Task: estimate the DFT-HSE06 result for a defect pair of a N vacancy and Zr at the Al position in aluminium nitride (charge +1, spin 1/2, about Cs symmetry, nucleus: Al with 3 N at 1.86 to 1.90 Å, 2.91 Å from the atom with the most spin) (remark: the isotropic part lacks core polarization).
Answer: principal ²⁷Al hyperfine coupling of smallest magnitude 92.5 MHz, principal ²⁷Al hyperfine coupling of second-largest magnitude 93.6 MHz and ²⁷Al principal hyperfine constant A_ii (largest in magnitude) 136 MHz